DFT results

MoOF₄_ads on molybdenum (321); RPBE//rev-vdW-DF2 (remark: the same calculation in rev-vdW-DF2 missed its lab check on binding energies; some starts fell apart, so it may be short-lived); harmonic free energy of adsorption at 10 Pa (200 °C): -1.39 eV; harmonic free energy of adsorption at 10 Pa (300 °C): -1.12 eV; harmonic free energy of adsorption at 10 Pa (400 °C): -0.85 eV
amorphous HfO₂ surface at a coverage of 6.7 OH per nm², I atom (bonded to Hf; accepting an H bond from O; one of 3 alike) of intact adsorbed HfI4, coverage 0.84 per nm²; r2SCAN ΔSCF on r2SCAN+rVV10 geometries (remark: its lab check passed, but had no case like this; one small patch, and a learned potential made the glass); core-level I 3d5/2 binding energy (from the vacuum level of the adsorbate-free surface, calibrated to one measured line): 623.46 eV